First-principles data

crystal  symmetry  system  method  remark  result
silicon-doped tetragonal-phase HfO2 (P42/nmc), doping level 6.25% of cation sites  -  coherent with the (001) plane of the polar phase at +1% biaxial strain, in its own most stable orientation, one SQS supercell (Hf30Si2O64)  r²SCAN+rVV10  the tetragonal cell is distorted, and is tetragonal only on average  crystal density 9.974 g/cm3; effective polar vibrational mode frequency 276 1/cm
monoclinic hafnium(IV) oxide  P21/c, #14  Au substitutional on Hf, in the q = -1 charge state  r2SCAN  such values missed their lab check, which had only other elements  initial-state Hf 4f core-level binding energy shift relative to the pristine crystal for an atom 4.0 Å from the defect center -0.56 eV
amorphous In-Ga-Zn-O (In:Ga:Zn = 1:3:2)  -  In atom (bonded to 5 O at 2.09 to 2.23 Å), quenched, defect-free, sample ID 3  HSE06 on r²SCAN geometries  such values missed their lab check, which had only other elements; a learned potential made the glass  ¹¹⁵In quadrupolar coupling constant C_Q -126 MHz
amorphous Si3N4 with 4.3 NH2 and 4.3 NH per nm², carrying the product of Ru(chd)(CO)3 → Ru(chd)(CO)2* + CO  -  reaction Ru(chd)(CO)2* + H2 → RuH(CO)2(chd·H)* (and then RuC8H10O2 leaves to the gas), surface cell area 1.16 nm², p = 10 Pa  transition-state theory on HSE06-D3(BJ)//r²SCAN+rVV10  not checked against measurements; an upper limit; its edge-sharing tetrahedra may be unusually reactive; one patch of a glass that a learned potential made; the slab has a lower form  log10 of the site-normalized net reaction rate in s⁻¹ at 150 °C, with competing channels neglected -4.9; log10 of the site-normalized net reaction rate in s⁻¹ at 250 °C, with competing channels neglected -3.3; log10 of the site-normalized net reaction rate in s⁻¹ at 350 °C, with competing channels neglected -2.1; log10 of the site-normalized net reaction rate in s⁻¹ at 450 °C, with competing channels neglected -1.3
the second transition state in the aqueous cleavage of the Si-O bond of Si(OH)3-OGe(OH)3 (a cluster model of SiGe's oxide) by HF with H3O⁺  -  3 further explicit waters, etchant at 1 mol/L, its parts already together, associative path; at this point: H transfer  ωB97M-V/SMD//B3LYP-D4  -  WBI(Si–O_leaving) 0.44; IAO net charge q(Si) of the central atom 1.93 e; intrinsic atomic orbital (IAO) charge of the departing oxygen -0.88 e
a shorted capacitor of tetragonal (P4mm) BaTiO3 (001) between SrO-ended SrRuO3(001) electrodes  -  17 cation planes thick, ending in TiO2, at -0.6% biaxial strain, cubic perovskite SrRuO3 strained to fit the film, abrupt single-domain model  RPBE on r²SCAN+rVV10 geometries  not checked against measurements; sensitive to spin; a band edge may be pinned at the Fermi level  out-of-plane E-field in the film (negative if depolarizing) -2.5 MV/cm
gas-phase dissociation SiMe2(OtBu)⁻ → SiMe2 + OtBu⁻  -  -  ωB97M-V//ωB97X-D3(BJ)  not checked against measurements  ΔE_diss(0 K) 2.94 eV
the reaction Al(MeCp)Cl* → Al(MeCp)* + Cl* on Al/Sc-terminated Al3Sc(111)  -  -  RPBE//rev-vdW-DF2  the top lies below the separated reactants or products  barrier height from the adsorbed reactant to the transition state -0.06 eV
antipolar orthorhombic (Pbca) Hf0.25Zr0.75O2 with Ce on 6.25% of the cation sites  -  stress-free, one quasi-random Zr23Hf7Ce2O64 cell  LDA  -  pseudocubic short-axis length 5.008 Å; intermediate axis length of the pseudocubic unit cell 5.051 Å; largest pseudocubic lattice parameter 5.218 Å
Mg5In2  Ibam, #72  crystal structure from r2SCAN, cell edges c, a, b in order of increasing length  r2SCAN  -  ballistic conductance per unit area across the (111) plane 0.470 ×10¹⁵ S/m²
MoO2Cl2(a) → MoO2Cl(a) + Cl(a) on the Mo(110) surface with a preadsorbed hydrogen density of 10.7 atoms/nm²  -  simulation cell of 1.12 nm² in the surface plane  rev-vdW-DF2  this method missed its lab check on clean surfaces' barriers  energy of the activated complex relative to the reactant in the gas phase -3.51 eV; transition-state destabilization relative to the clean surface, both energies referenced to the gas (positive = less stable) 0.98 eV
TiNiAs  Pnma  r2SCAN structure, axes b < a < c  r2SCAN  -  ⟨v_F⟩ 2.00 ×10⁵ m/s
gas-phase reaction [AgBr]2 → 2 AgBr  -  -  a collision-limit estimate on ωB97M-V//PBE0-D3(BJ)  not checked against measurements  log10 k_∞ (s⁻¹), upper bound, 200 °C -3.5; log10 k_∞ (s⁻¹), upper bound, 300 °C 0.0; log10 k_∞ (s⁻¹), upper bound, 400 °C 2.5
fluorine substituting for oxygen in amorphous indium zinc oxide with In:Zn = 5:1  -  O site originally coordinated by four In atoms at 2.08, 2.13, 2.17 and 2.27 Å  r2SCAN  a learned potential made the glass; not checked against measurements; one site in one model; includes a lasting rearrangement of the glass  energy of the oxygen vacancy filling reaction with half a molecule of F2 (defect charge 0 unfilled and +1 filled, Fermi level at the conduction band minimum, negative if favoured) -5.18 eV; energy of the oxygen vacancy filling reaction with half a molecule of F2 (defect charge +2 unfilled and +1 filled, Fermi level at the conduction band minimum, negative if favoured) -4.10 eV
ScCo2Si2  I4/mmm  (001) top surface, current in that plane and perpendicular to [100], single crystal with fully diffuse surfaces  r²SCAN + a Boltzmann size-effect model  not checked against measurements; its bulk resistivity comes from a calculation that missed its lab check  thin-film resistivity at 295 K and 5 nm thickness 40.0 μΩ cm; thin-film resistivity at 295 K and 10 nm thickness 29.9 μΩ cm; thin-film resistivity at 295 K and 20 nm thickness 24.2 μΩ cm
gaseous RuH(CO)3  -  name: tricarbonylhydridoruthenium  binary-encounter-Bethe (BEB) theory on Hartree-Fock orbitals with an ωB97M-V threshold  not checked against measurements; Hartree-Fock's electronic state may differ from DFT's  maximum total electron-impact ionization cross section 13.0 Å²; electron energy at the ionization cross section maximum 90 eV
RuAl(110) + 16.0 N/nm² (adsorbed on the bare surface)  -  lateral cell area of 1.00 nm²  r²SCAN+rVV10  a rebuilt layer, which a real surface needn't reach; from a provisional projection; r2SCAN+rVV10's magnetism here may be an artefact  pre-modification mean ICOHP of the back bonds to Al that survive, at surface Ru that becomes bonded to 2 added N -1.76 eV; final-state average ICOHP of the unbroken back bonds to Al of surface Ru atoms having 2 added N neighbours -1.34 eV
α-cristobalite SiO2(101) with 4.9 single silanols per nm²  -  C atom (in C7H19HfN2O; bonded to 3 H and N; 3.9 Å above the adsorbate-free surface's top heavy atom) of the adsorbed product of the step O-Hf(NEtMe)3* + MeOH → O-Hf(NEtMe)2(OMe)* + HNEtMe (earlier: Hf(NEtMe)4 binds at O-H and loses NEtMe as HNEtMe), coverage 0.61 per nm²  r²SCAN+rVV10  the product may have lower forms  d_min(C–H) 1.09 Å; longest C–H bond length 1.10 Å; bonded C–N distance 1.45 Å
polar o-ZrO2 co-doped on the cation sublattice with Ba (6.25%) and W (6.25%)  -  fully relaxed, one Zr28Ba2W2O64 special quasirandom structure (SQS), single-domain, x_1 along the long axis and x_3 along P, with P referenced to fluorite  r2SCAN  not checked against measurements; the polar phase is strongly distorted; uncertain, as one strain is very soft; functionals disagree widely  d33 piezoelectric coefficient -17.4 pm/V
WCl5 at the OH-terminated 4H-SiC(0001) surface, one OH per topmost Si  -  molecular adsorbate, areal density 1.02 nm⁻²  ωB97M-V//r²SCAN+rVV10  not checked against measurements; an idealized termination  adsorption energy, defined as E(adsorbate/surface) − E(surface) − E(free adsorbate) -0.51 eV
GeSi3  P-4m2  Cu on Si's site, an ordered alloy, on the 2g site with 2 Si + 2 Ge neighbours at a mean 2.38 Å  r²SCAN with HSE06 band edges  a charge may not be stable; this method missed its lab check  q_min (lowest stable charge state) -2 e
decomposition of chemisorbed or physisorbed Ti(NH)F4 to surface-bound Ti(NH)F3 and F on N/Ti-terminated TiN(100)  -  -  rev-vdW-DF2  this method missed its lab check  barrier height from the adsorbed reactant to the transition state 1.20 eV
Si(111) with a full monolayer of H in on-top sites  -  band of the Si-H stretch of SiH bonded to three Si (the higher in wavenumber of 2 such; 2 modes per cell) at the reacting site after the step Si-H* + Hf(NEtMe)4 → Si-Hf(NEtMe)3* + HNEtMe, lateral cell size 1.2 nm²  r²SCAN+rVV10  not checked against measurements; this method's intensities are noisy on Si and Ge, and weak ones by twofold or more; the product may have lower forms  IR intensity per cell from the dynamic dipole normal to the surface 19 km/mol
amorphous GaZnO_x (Ga/Zn = 5/1)  -  Ga atom (with a share of the trapped electrons; neighbours O at 1.84, 1.95 and 1.95 Å; nearest metal Ga at 2.41 Å; 2.42 Å from the defect) at interstitial H (charge -1; as a hydroxyl; nearest metals Ga at 2.3 Å, Ga at 2.4 Å, Ga at 2.4 Å, Ga at 2.9 Å and Ga at 3.0 Å)  r²SCAN ΔSCF  not checked against measurements; a learned potential made the glass; metals trap two of the electrons, and in HSE06 such forms are almost never as stable as charge +1; without the cell's charged background, about 0.2 eV higher per unit of positive charge  Ga 2p core-level binding energy shift relative to the Ga average in the defect-free film -0.85 eV
first-order saddle point along the gas-phase oxidative-addition pathway from Co(CH2CHCH2)(CO)2 + H2 to CoH2(CH2CHCH2)(CO)2  -  spin multiplicity 1, reaction step 2/2  ωB97X-D3(BJ)  -  interatomic distance for the H–H bond that undergoes cleavage 1.44 Å; Mayer bond order of the breaking H–H bond 0.21; r_Co–H (bond formed during the reaction) 1.46 Å
gaseous AlMeCl⁻  -  singlet, anion of: chloro(methyl)aluminium  ωB97X-D3(BJ)  -  Hirshfeld charge on Al -0.17 e; methyl ligand Hirshfeld charge q(Me) -0.39 e; Hirshfeld charge on Cl -0.43 e
adsorbed C2H5 on the (110) surface of tungsten  -  simulation cell of 1.14 nm² in the surface plane  rev-vdW-DF2  -  electron work function at a surface coverage of 5.3 nm⁻² 3.18 eV; average QTAIM (Bader) charge per adsorbate at 5.3 nm⁻² -0.55 e; electron work function at a surface coverage of 6.1 nm⁻² 3.21 eV; average QTAIM (Bader) charge per adsorbate at 6.1 nm⁻² -0.53 e; electron work function at a surface coverage of 7.9 nm⁻² 3.23 eV; average QTAIM (Bader) charge per adsorbate at 7.9 nm⁻² -0.50 e
transformation of H2O plus SiCl(OSiH3)3 into SiH3(OH) plus SiCl(OH)(OSiH3)2 under aqueous conditions  -  purely implicit solvation in pure water, undissociated molecules at 1 M  ωB97M-V/C-PCM//B3LYP-D4  checked against only a few measurements  Gibbs free energy change for the reaction at 25 °C 8.2 kJ mol⁻¹
vacancy-compensated La-doped Pca2₁ Hf0.5Zr0.5O2, La on 6.25% of cation sites and vacancies on 1.56% of O sites  -  fully relaxed, one Hf15Zr15La2O63 special quasirandom structure (SQS), single-domain, x_1 along the long axis and x_3 along P, with P referenced to fluorite  HSE06  not checked against measurements  d33 piezoelectric coefficient -1.7 pm/V; d31 piezoelectric coefficient -4.5 pm/V; d32 piezoelectric coefficient -2.4 pm/V; d15 piezoelectric coefficient -5.8 pm/V; d24 piezoelectric coefficient 5.9 pm/V; d33,f of a substrate-clamped film along the c axis -3.69 pm/V
ScAg2  I4/mmm  r2SCAN structure  LAK + Boltzmann transport with a constant relaxation time  the same calculation in r2SCAN missed its lab check on Hall coefficients for a constant mean free path; the mean Hall coefficient's sign depends on the scattering that is assumed  ordinary R_H at 295 K (H ∥ a, low-field limit, negative if electron-like) -3.12 ×10⁻¹⁰ m³/C; ordinary Hall coefficient R_0 in the low-field limit (T = 295 K, H ∥ c, negative for electrons) 1.33 ×10⁻¹⁰ m³/C; orientationally averaged weak-field ordinary Hall coefficient at 295 K -1.64 ×10⁻¹⁰ m³/C
CuAuSn  I4/mmm  -  r²SCAN + Boltzmann transport  this method missed its lab check  a-axis phonon-limited resistivity at 373 K 11.7 μΩ cm; c-axis phonon-limited resistivity at 373 K 19.4 μΩ cm; orientationally averaged phonon-limited resistivity at 373 K 13.5 μΩ cm
amorphous InGaZnO4 quenched at 270 K/ps  -  O atom (bonded to 1 In and 2 Ga; 3.01 Å from the defect) at an O vacancy holding one H (charge -1; as H on metal; the missing O was bonded to 1 In, 1 Ga and 2 Zn; nearest metals Ga at 1.9 Å, Zn at 2.4 Å, Zn at 2.5 Å, In at 2.9 Å and Ga at 3.4 Å)  LAK on r²SCAN geometries  such values missed their lab check; a learned potential made the glass; it may ionize in a larger cell; metals trap two of the electrons, and in HSE06 such forms are almost never as stable as charge +1  C_Q (e²qQ/h) of ¹⁷O 4.61 MHz